Computed values

Task: estimate the DFT (r2SCAN) result for the (100) surface of Fe-Co-Pt compound FeCoPt (I4mm, #107) (4.0 Å thick layer).
Answer: net magnetic moment μ 1.83 μB/atom